DFT results

According to HSE06 ΔSCF on r²SCAN+rVV10 geometries, a C atom (in C3H9Si; bonded to 3 H and Si; one of 3 alike) of the adsorbed product of the step O-H* + SiMe3(NMe2) → O-SiMe3* + HNMe2 on amorphous InGaZnO4 with 6.9 OH groups/nm² (adsorption density 0.86 nm⁻²) (remark: its lab check passed, but had no case like this; one small patch, and a learned potential made the glass; the surface is metastable, as it has a lower form; the product may have lower forms) has a core-level C 1s binding energy (from the vacuum level of the adsorbate-free surface, calibrated to one measured line) of 288.87 eV.
At the rev-vdW-DF2//r²SCAN+rVV10 level, the reaction [C7H5O2]* + Ru(EtCp)2 → EtCp* + [C7H5O2]Ru(EtCp) (Ru(EtCp)2 = bis(ethylcyclopentadienyl)ruthenium) at a full inhibitor layer of benzoic acid (bound by PhCOOH + OH* → C7H5O2* + H2O; 0.7 per nm²) on model SiOCH: methylated a-SiO2, 2.8 Si-CH3 nm⁻², 1.4 OH nm⁻² (slab cell with a surface area of 1.45 nm²) (remark: not checked against measurements; one patch of a glass that a learned potential made; the slab may have a lower form) shows a reaction energy (from the separated reactants to the separated products) of 2.70 eV.
According to transition-state theory on rev-vdW-DF2//r²SCAN+rVV10, the reaction RuO4 → RuO3* + O* at a full inhibitor layer of pivalic acid (bound by tBuCOOH → C5H9O2* + ½ H2; 3.8 per nm²), less one molecule per cell, on bare Ru(0001) (1.57 nm² cell, gas at 10 Pa) (remark: not checked against measurements; an unconfirmed saddle; other bonds change too; with estimated vibrations) has a log10 of the net rate per site in s⁻¹, ignoring competing reactions (150 °C) of 4.3, a log10 of the net rate per site in s⁻¹, ignoring competing reactions (250 °C) of 4.3 and a log10 of the net rate per site in s⁻¹, ignoring competing reactions (350 °C) of 4.2.
At the non-spin-polarized r²SCAN+rVV10//rev-vdW-DF2 level, the reaction Al(CH3CH(CH2)CH3)* → Al* + CH3CH(CH2)CH3* on Al3Ti(110) (remark: the same calculation in rev-vdW-DF2 missed its lab check; these minima needn't be the lowest) shows a forward barrier from the local minimum just before the transition state of 1.175 eV and a reverse barrier from the local minimum just after the transition state of 0.668 eV.
At the HSE06 ΔSCF on r²SCAN+rVV10 geometries level, an O atom (in C8H21HfN2O; bonded to H and Hf, and to Hf of the surface; donating an H bond to O) of the adsorbed product of the step O-Hf(NEt2)3* + H2O → O-Hf(NEt2)2(OH)* + HNEt2 (earlier: Hf(NEt2)4 binds at O-H and loses NEt2 as HNEt2) on hydroxylated m-HfO2(-111) with terminal and bridging OH coverages of 2.3 and 2.3 nm⁻² (adsorption density 0.76 nm⁻²) (remark: not checked against measurements; the product may have lower forms) shows a core-level O 1s binding-energy shift (relative to O bonded to 2 H in gaseous H2O) of -3.19 eV.
According to RPBE ΔSCF on r²SCAN+rVV10 geometries, an N atom (bonded to 2 C and Sn; one of 2 alike) of intact adsorbed Sn(NMe2)4 on RuAl(110) (clean surface) (adsorption density 1.00 nm⁻²) (remark: its lab check passed, but had no case like this; partly dissociated, with a bond stretched by over 18%; at best metastable, as a reacted form is lower) has a core-level N 1s binding energy (from the Fermi level, calibrated to one measured line) of 397.74 eV.
At the rev-vdW-DF2 level, the reaction Mo(NH)F3* + H* → Mo(NH)F2* + HF* on Mo/N-terminated β-Mo2N(001) (remark: this method missed its lab check) shows an activation barrier from the separately adsorbed reactants of 2.35 eV.
According to rev-vdW-DF2, the elementary step TiI* → Ti* + I* on C49-TiSi2(021) with Si termination (cell axes a < c < b) (remark: this method puts whole depositions too far uphill) has a reaction energy (each species adsorbed separately) of 0.50 eV.
At the PBEsol level, the band of the P-H stretch of PH2 bonded to Si (2 modes per cell) at the reacting site after the step PH3(g) → PH2* + H* (at the two atoms of one dimer (bare Si and bare Ge)) on adsorbate-free Si(001)-(2x1) (A_cell = 2.4 nm²) (remark: not checked against measurements; the product may have lower forms; rough, from few k-points) shows an infrared intensity (per cell, summed over both in-plane directions) of 16 km/mol.
According to r²SCAN+rVV10, a loss peak (mostly the Ge-H stretch of GeH bonded to Ge and two Si) in the infrared difference spectrum (after less before, reacting groups only, field normal to the surface, 20 cm-1 line width) of the step Si-H* + HfCl4 → Si-HfCl3* + HCl on H-passivated Si0.5Ge0.5(100)-2×1 surface with one H atom per dimer atom (A_cell = 1.2 nm²) (remark: not checked against measurements; this method's intensities are noisy on Si and Ge, and weak ones by twofold or more; one random arrangement of the alloy; the product may have lower forms) has an infrared intensity lost (per cell, as that of one line of the same height) of 27 km/mol.
At the r2SCAN level, mode I cleavage on (100) in zirconium mononitride in Fm-3m (cleaved between atomic layers 2.29 Å apart, each surface terminated by both Zr and N) shows a traction (at a rigid opening of 0.15 Å) of 19.7 GPa, a traction (at a rigid opening of 0.3 Å) of 27.8 GPa, a traction (at a rigid opening of 0.45 Å) of 29.4 GPa, a traction (at a rigid opening of 0.6 Å) of 27.7 GPa, a traction (at a rigid opening of 0.8 Å) of 23.3 GPa and a traction (at a rigid opening of 1.05 Å) of 17.0 GPa.
At the r²SCAN-D4//PBE0-D3(BJ) level, the gas-phase reaction AsEt3 + H2O → AsEt2(OH) + C2H6 (remark: not checked against measurements) shows a reaction enthalpy at 298 K of -29.6 kJ/mol.